{"compound": "a-In-Ga-O (cation ratio In:Ga = 1:2)", "system": "Ga atom (bonded to 4 O at 1.81 to 1.86 Å), quenched structure 7, no defects", "method": "LAK on r²SCAN geometries", "remark": "such values missed their lab check; a learned potential made the glass; the sign means little, as η is near 1", "C_Q (e²qQ/h) of ⁷¹Ga [MHz]": 11.5}
{"compound": "hexagonal La2O3", "space_group": "P-3m1", "system": "Ti on La's site, charge +2, spin 1/2, about Cs symmetry, nucleus: O with 1 Ti at 1.83 Å and 3 La at 2.57 to 2.79 Å, 2.97 Å from the atom with the most spin, mean of 2 alike", "method": "r²SCAN on HSE06 geometries", "¹⁷O quadrupole coupling constant [MHz]": -1.11, "atomic spin population (Voronoi partitioning) [electrons]": 0.039}
{"compound": "cubic Y2O3", "space_group": "Ia-3", "system": "Ca on Y's site next to N on O's site, in its lowest form at each charge", "method": "hybrid DFT (HSE06)", "remark": "not checked against measurements", "ε(+2/+1) − Ev [eV]": 2.05, "rate of change with pressure of ET − EV for the (+2/+1) level [meV/GPa]": -28, "d(EC − ET)/dp, +2/+1 level [meV/GPa]": 57}
{"compound": "hydroxylated m-ZrO2(-111) surface at a bridging OH coverage of 4.5 nm⁻²", "system": "band of the Hf-O stretch of O bonded to Hf and three Zr (mixed with the Zr-O stretch of O bonded to Hf and three Zr; Zr-O stretch of O bonded to Hf and Zr; one mode per cell) at the reacting site before the step O-HfCl3* + H2O → O-HfCl2(OH)* + HCl (earlier: HfCl4 binds at O-H and loses Cl as HCl), A_cell = 1.3 nm²", "method": "DFT (PBEsol)", "mean length of the bonds involved in the stretch [Å]": 2.092}
{"compound": "aqueous cleavage of the Hf-N bond of Hf(NH2)3-NHHf(NH2)3 (a cluster model of a nitrogen-rich nitride of Hf) by OH⁻", "system": "reactants plus 3 explicit H2O, etchant conc. 1 M, hydrolysis route", "method": "r²SCAN-D4/SMD//B3LYP-D4", "remark": "this method missed its lab check; the metal has fewer neighbors than in many solids, so may react far more easily than its film; the metal may hold too few waters; ωB97M-V's barriers on metals are below measured ones; forms with a further bridge, which can be much lower, were left out", "effective activation Gibbs energy at 25 °C (maximum rise above the lowest preceding minimum, reactants included) [kJ/mol]": 45.9, "log10(k_Eyring/s⁻¹) per bond at 25 °C with 1 mol/L etchant": 4.7}
{"compound": "orthorhombic antipolar ZrO2 (space group No. 61, Pbca) containing calcium on 6.25% of its cation sites and charge-balancing oxygen vacancies on 3.12% of its O sites", "system": "polar-phase (001) in-plane lattice, ε∥ = 0%, this phase in its lowest-energy epitaxial orientation, single quasirandom Zr30Ca2O62 supercell", "method": "HSE06 on r²SCAN+rVV10 geometries", "remark": "not checked against measurements; the polar phase is strongly distorted", "highest occupied level relative to that of the polar Pca2_1 film, aligned at the anions [eV]": -0.10, "anion-aligned conduction band edge, with the polar Pca21 film's conduction band edge as zero [eV]": -0.37}
{"compound": "3C-SiC", "space_group": "F-43m", "system": "Mg on Si's site, 3C polytype, charge +1, spin 3/2, about Td symmetry, nucleus: Si with 4 C at 1.86 to 1.89 Å, 1.86 Å from the atom with the most spin, mean of 12 alike", "method": "hybrid DFT (HSE06)", "remark": "the isotropic part lacks core polarization", "²⁹Si principal hyperfine coupling constant (smallest in magnitude) [MHz]": 7.80, "²⁹Si hyperfine parameter A2 (principal values ordered by magnitude) [MHz]": 8.80, "largest-magnitude principal component of A(²⁹Si) [MHz]": 9.18}
{"compound": "otherwise pristine Si(001)(2×1)", "system": "reaction AlCl2* → AlCl* + Cl* (decomposition of an adsorbed fragment; the group's Cl moves to a surface Si atom that is three or more bonds from its site) at neighbouring atoms of two dimers in one row (Si-AlCl2 and Si-Cl), lateral cell size 2.36 nm²", "method": "rev-vdW-DF2//r²SCAN+rVV10", "remark": "r2SCAN+rVV10 missed its lab check on barriers; a higher saddle may lie on the way; the surface rearranged as it relaxed", "barrier height ΔE‡ [eV]": 0.21, "backward energy barrier [eV]": 0.06, "largest energy rise from any state to any later state along the reaction coordinate [eV]": 0.46}
{"compound": "(101)-oriented alpha-cristobalite SiO2 with 4.9 Q3 Si-OH surface sites per nm²", "system": "band of the Si-O stretch of OH bonded to Si (mixed with the motion of the slab's own bonds; bend of OH bonded to Si; the higher in wavenumber of 2 such; 6 modes per cell) at the reacting site before the step O-MoOCl3* + H2O → O-MoOCl2(OH)* + HCl (earlier: MoOCl4 binds at O-H and loses Cl as HCl), A_cell = 1.6 nm²", "method": "DFT (PBEsol)", "remark": "such values missed their lab check in r2SCAN+rVV10", "ω_harm (intensity-weighted mean) [cm^-1]": 957}
{"compound": "O vacancy near the interface of HfO2/SiO2 on Si(001) (model 2)", "system": "0.5 Å into the Si from interface 1, the upper (001) face of Si against SiO2, total charge 0, reaction: Si-Si + H2O → Si-OH + H-Si", "method": "RPBE + transition-state theory with a kT/h prefactor", "remark": "one path at one site in one model; not checked against measurements", "base-10 logarithm of the zero-point-corrected forward rate in s⁻¹ at 125 °C": -5.8, "base-10 logarithm of the zero-point-corrected forward rate in s⁻¹ at 400 °C": 2.1, "log10(k_reverse [s⁻¹]) at 125 °C, incl. ZPE": -5.5, "log10(k_reverse [s⁻¹]) at 400 °C, incl. ZPE": 2.3}
{"compound": "gaseous MoO2S", "system": "name: dioxosulfidomolybdenum", "method": "binary-encounter-Bethe (BEB) theory on G0W0 levels//ωB97X-D3(BJ)", "remark": "not checked against measurements", "ionization rate constant Kiz for Maxwellian electrons at Te = 2 eV [m³/s]": 3.3e-16, "ionization rate constant Kiz for Maxwellian electrons at Te = 3 eV [m³/s]": 2.7e-15, "ionization rate constant Kiz for Maxwellian electrons at Te = 5 eV [m³/s]": 1.7e-14, "ionization rate constant Kiz for Maxwellian electrons at Te = 10 eV [m³/s]": 8.4e-14}
{"compound": "wurtzite GaN", "space_group": "P63mc", "system": "Ca on Ga's site next to interstitial F, charge -1, spin 1/2, about C1 symmetry, nucleus: Ga with 4 N at 1.95 to 2.04 Å and 1 F at 2.00 Å, 2.04 Å from the atom with the most spin", "method": "r²SCAN on HSE06 geometries", "remark": "the isotropic part lacks core polarization; in a test radical the isotropic part was over 25% off the all-electron value", "Fermi contact term for ⁶⁹Ga [MHz]": -55.1, "dipolar hyperfine coupling T(⁶⁹Ga) (A∥ = A_iso + 2T) [MHz]": -1.71}
{"compound": "cubic MgO", "space_group": "Fm-3m, no. 225", "system": "mercury incorporated on the magnesium sublattice, N↑ − N↓ equivalent to 1 μB at q = -1 and 0 μB at q = -2", "method": "hybrid DFT (HSE06)", "remark": "such values missed their lab check", "E_rel (q = -1, from the q = -2 geometry) [eV]": 1.14, "Huang–Rhys factor S for relaxation in charge state -1 from the geometry of charge state -2": 16, "1D effective phonon energy ħΩ, charge -1, -1/-2 CCD [meV]": 63, "E_rel (q = -2, from the q = -1 geometry) [eV]": 1.05, "Huang–Rhys factor S for relaxation in charge state -2 from the geometry of charge state -1": 15, "1D effective phonon energy ħΩ, charge -2, -1/-2 CCD [meV]": 63}
{"compound": "conversion of Ru(CH3CH(CH2)CH3)F4 + H to RuF4 + CH3CH(CH3)CH3 (all species adsorbed) on the Al/Ru termination of RuAl(110)", "method": "rev-vdW-DF2", "remark": "this method missed its lab check; a much lower path may exist", "activation energy relative to the separately adsorbed reactants [eV]": 1.39}
{"compound": "Al(dmap)Cl2 adsorbed on Al-terminated NiAl(100)", "system": "dmap: 1-dimethylamino-2-propoxide", "method": "rev-vdW-DF2", "remark": "this method missed its lab check on binding energies", "harmonic Gibbs free energy of adsorption at 10 Pa and 200 °C [eV]": -1.17, "harmonic Gibbs free energy of adsorption at 10 Pa and 300 °C [eV]": -0.87, "harmonic Gibbs free energy of adsorption at 10 Pa and 400 °C [eV]": -0.58}
{"compound": "O vacancy with added N near the interface of amorphous Al2O3 on SnO(001)", "system": "2.7 Å from interface 1 on the SnO side", "method": "r²SCAN+rVV10", "remark": "one site in one model; includes a wider rearrangement of the stack; a lower state of another sort isn't counted; not checked against measurements", "defect passivation energy with a reservoir of N2 molecules and a mid-gap Fermi level in SnO (negative for an exothermic reaction) [eV]": 0.43, "ΔEr of passivation by NH3 releasing 3/2 H2 (ΔEr < 0 exothermic), EF = midgap of SnO [eV]": 1.43}
{"compound": "hydroxylated α-Al2O3(0001) (15.3 bridging OH/nm²)", "system": "gain peak (mostly the O-H stretch of OH bonded to two Al) in the infrared difference spectrum (after less before, reacting groups only, field normal to the surface, 20 cm-1 line width) of the step O-H* + O-Hf(OH)3* → (O)2Hf(OH)2* + H2O (earlier: HfCl4 binds at O-H and loses Cl as HCl, then H2O replaces the grafted group's Cl with OH, releasing HCl (three times)), A_cell = 1.4 nm²", "method": "r²SCAN+rVV10", "remark": "such values missed their lab check in r2SCAN+rVV10; the product may have lower forms", "vibrational frequency in the harmonic approximation [cm^-1]": 3796}
{"compound": "reaction Ir(MeCp)(cod)* + O* → Ir(MeCp)* + cyclo[CH(O)CH2CH2CHCHCH2CH2CH]* on Ir(111) precovered with 7.4 O per nm²", "system": "1.61 nm² cell, cod: 1,5-cyclooctadiene", "method": "rev-vdW-DF2", "remark": "this method missed its lab check on clean surfaces' barriers; includes a transfer of charge that depends on the cell, and is probably overstated; DFT didn't follow the whole path", "activation energy relative to the separately adsorbed reactants [eV]": 2.48}
{"compound": "the reaction SiH2I2* → SiHI2* + H* on Si-terminated IrSi(011) (axes b < a < c) precovered with 7.6 Si per nm²", "system": "1.57 nm² cell", "method": "optB88-vdW//rev-vdW-DF2", "remark": "the same calculation in rev-vdW-DF2 missed its lab check on clean surfaces' barriers; it binds differently on the clean surface", "ETS(covered) − ETS(clean), both relative to the gas phase [eV]": 0.21}
{"compound": "CoSi2", "space_group": "Fm-3m", "system": "Zn migration by the vacancy mechanism, on Si's site, paired with a vacancy of Si", "method": "DFT (r2SCAN)", "remark": "not checked against measurements; a structure wasn't relaxed in its final electronic state; an upper bound; activation energies built on it missed their lab check", "activation energy for migration in three dimensions [eV]": 1.41, "highest saddle-point energy for solute jumps, relative to the most stable solute–vacancy pair [eV]": 0.90}
{"compound": "octafluorocyclobutane adsorbed on bare In0.5Ga0.5As(110)", "system": "molecularly adsorbed at 0.69 per nm²", "method": "RPBE-D3//r²SCAN+rVV10", "remark": "the same calculation in r2SCAN+rVV10 missed its lab check; the alloy is an ordered stand-in", "adsorption energy (negative if bound) [eV]": -0.20}
{"compound": "AlN(0001)-2×2, N adatom structure, H-covered", "system": "reaction CH3(g) + H* → CH4(g) (abstraction by a radical) at a surface N adatom, lateral cell area of 1.00 nm²", "method": "HSE06-D3(BJ)//r²SCAN+rVV10", "remark": "r2SCAN+rVV10 missed its lab check on barriers; a higher saddle may lie on the way; the barrier may be largely the molecule's release from another site", "ΔE‡ measured from the infinitely separated reactants [eV]": 0.49, "reverse barrier height with respect to the products in their adsorbed state [eV]": 0.17}
{"compound": "m-HfO2", "system": "complex formed by interstitial oxygen and zirconium incorporated on the hafnium sublattice, charge +1, spin 1/2, about C1 symmetry, nucleus: O with 3 Hf at 2.05 to 2.13 Å and 1 O at 2.29 Å, 2.29 Å from the atom with the most spin", "method": "PBEsol on HSE06 geometries", "remark": "this charge is never the stable one", "isotropic ¹⁷O HFCC [MHz]": -17.8, "¹⁷O dipolar hyperfine coupling T (A∥ = a_iso + 2T) [MHz]": -18.8, "¹⁷O quadrupole coupling constant [MHz]": 1.13, "atomic spin population (Voronoi partitioning) [electrons]": 0.117}
{"compound": "h-BN", "space_group": "P6_3/mmc, no. 194", "system": "complex formed by a hydrogen interstitial defect and a nitrogen-on-boron antisite defect, at the measured lattice, charge 0, spin 1/2, about Cs symmetry, nucleus: B with 3 N at 1.44 to 1.45 Å, 3.06 Å from the atom with the most spin, mean of 2 alike", "method": "hybrid DFT (HSE06)", "nuclear quadrupole coupling constant of ¹¹B [MHz]": 3.72, "asymmetry parameter η": 0.03, "atomic spin population (Voronoi partitioning) [electrons]": 0.000}